A molybdenum interstitial in tetragonal barium titanate (space group P4mm, No. 99) was studied in r2SCAN with HSE06 band edges (remark: the perfect host is probably unstable at 0 K; a lower state may be missing; an unsure finite-size correction), where its ZPL (e⁻ capture at q = +6) equals 1.72 eV, its relaxation energy for electron capture in charge state +6 equals 0.94 eV, its average phonon energy for electron capture in charge state +6 equals 72 meV, its lower bound on the Huang–Rhys factor S for electron capture in charge state +6 equals 13.0, its classical NMP barrier (e⁻ capture, initial charge state +6) equals 0.16 eV and its full width at half maximum of the emission band at room temperature for electron capture at charge +6 equals 0.65 eV.
Within LAK on r2SCAN geometries, P-4m2 Si$_{3}$Ge doped with 1.5×10²¹ cm⁻³ N (4.17% of the Si sites) (ordered alloy, periodic array of neutral dopants, site beside 4 Si, at the undoped r2SCAN lattice, site symmetry m, no spin-orbit coupling) (remark: not checked against measurements; another form is close in energy, and other methods may prefer it; one dopant per cell can't show mixed charge states) is found to have a number of free carriers per dopant atom in the host bands of 0.00.
A metal with a share of the trapped electrons at an O vacancy (charge 0) in amorphous In-Ga-Zn oxide (In:Ga:Zn = 4:1:1) was studied in LAK ΔSCF on r2SCAN geometries (remark: not checked against measurements; a learned potential made the glass; some sites aren't minima in HSE06), where its average Ga 2p binding energy shift for 5 sites occupied by Ga, with respect to the Ga average in the defect-free film equals -0.30 eV, its Ga 2p CLS (min. of 5 Ga sites, site BE minus average Ga BE in the defect-free film) equals -0.42 eV, its XPS binding-energy shift of Ga 2p from the gallium average in the defect-free film (highest value among 5 sites where the probed atom is Ga) equals -0.15 eV and its 1-sigma scatter of the Ga 2p core-electron binding energy shift (ΔCEBE) across 5 sites where the atom concerned is gallium equals 0.12 eV.
Within r2SCAN-D4/SMD//B3LYP-D4 with no outer waters, the aqueous equilibrium [AsO2(OH)2]⁻ + C2H5NO2 + H2O ⇌ [As(C2H4NO2)(OH)5]⁻ (ligand, in any protonation state: glycinate) (remark: not checked against measurements, and ωB97M-V/SMD's mean absolute error on binding constants is 8.1 log units) is found to have a log_10 K (25 °C) of -7.1.
a free-standing (100) slab of antipolar orthorhombic (Pbca) Hf$_{0.5}$Zr$_{0.5}$O$_{2}$ with 2 cation layers (indexed on a 10.0 × 5.2 × 5.1 Å cell, Hf and Zr in alternate planes, bare) was studied in r2SCAN+rVV10 (remark: not checked against measurements; the k-mesh can miss a band edge), where its ionisation potential averaged over the two faces equals 7.49 eV, its E$_{ea}$ averaged over the two sides equals 3.22 eV and its calculated energy band gap (counting any surface states) equals 4.27 eV.
Within optB88-vdW//r2SCAN+rVV10, the reaction Hf(OiPr)4 → Hf(OiPr)3* + OiPr* (Hf(OiPr)4 = tetraisopropoxohafnium) at a full inhibitor layer of bis(dimethylamino)dimethylsilane (bound by SiMe2(NMe2)2 → SiC4H12N* + C2H6N*; 1.3 per nm²) on bare W(110) (1.48 nm² cell) (remark: not checked against measurements; from a constrained structure, not a true saddle; the inhibitors move aside, over an unknown barrier) is found to have a transition-state energy relative to the separated reactants of 1.42 eV, an E$_{TS}$ − E$_{IS}$, with the adsorbed state as initial state (IS) of 2.63 eV and a transition-state energy difference between the inhibited and uninhibited surfaces (inhibited − uninhibited, each at its best site) of 4.47 eV.
A Zn atom (neighbours O at 2.07, 2.08, 2.10 and 2.15 Å; H at 1.65 Å; nearest metal Zn at 2.74 Å; 1.65 Å from the defect) at an O vacancy holding one H (charge 0; as H on metal; the missing O was bonded to 1 In and 3 Zn; nearest metals In at 1.6 Å, Zn at 2.2 Å, Zn at 2.3 Å, Zn at 3.0 Å and In at 3.2 Å) in InGaZnO$_{4}$ (amorphous) was studied in LAK on r2SCAN geometries (remark: not checked against measurements; a learned potential made the glass; it may ionize in a larger cell; the isotropic part lacks core polarization; this form is never the stable one in HSE06), where its ⁶⁷Zn isotropic hf coupling equals 217 MHz, its smallest-magnitude principal value of the ⁶⁷Zn hyperfine tensor equals 210 MHz, its principal ⁶⁷Zn hyperfine coupling constant of intermediate magnitude equals 213 MHz and its principal ⁶⁷Zn hyperfine coupling constant of largest magnitude equals 229 MHz.
Within ωB97M-V/SMD//B3LYP-D4, the first transition state in the aqueous cleavage of the Si-O bond of Si(OSiH3)3-OH (a cluster model of SiO2) by water (helped by H3PO4) (3 further explicit waters, etchant at 1 mol/L, associative path; at this point: Si-O forms and 2 H transfers) is found to have a WBI of the Si–O bond to the leaving group of 0.57, an intrinsic atomic orbital partial charge on the central silicon atom of 1.88 e, a q$_{IAO}$(leaving O) of -0.72 e and a Wiberg bond index of the forming Si–O bond of 0.49.
LuPtAl (space group Pnma) (r2SCAN structure, axes b < a < c) was studied in DFT-PBEsol, where its ballistic conductance per unit area across the (111) plane equals 0.435 ×10¹⁵ S/m².
Within DFT-HSE06, N occupying the oxygen site in amorphous 3:2:1 In-Ga-Zn oxide (at an O site originally bonded to Ga at 1.98 Å, Ga at 2.11 Å, In at 2.12 Å, In at 2.19 Å) (remark: a learned potential made the glass; not checked against measurements, and a related check on crystals missed; the RPA puts such levels lower in energy; one site in one model) is found to have a (+/-) level's depth below the conduction band minimum of 1.07 eV.
the reaction CHCC(O)CCHCHC* → CCHCHCC(C)O* + CH* on Ir(111) was studied in harmonic transition-state theory on RPBE//rev-vdW-DF2, where its lg(k$_{fwd}$/s⁻¹) at 200 °C equals 0.1, its lg(k$_{fwd}$/s⁻¹) at 300 °C equals 2.4, its lg(k$_{fwd}$/s⁻¹) at 400 °C equals 4.0 and its 300 °C reverse rate constant per site at unit coverages, log10(k/s⁻¹) equals -1.3.
Within r2SCAN+rVV10, the etch reaction 1/2 Ga2O3(s) + 3 HCl(g) + PMe3(g) → GaCl3(PMe3)(g) + 1.5 H2O(g) of bulk Ga2O3 (space group C2/m) is found to have an overall reaction energy, normalized per atom removed of -1.63 eV.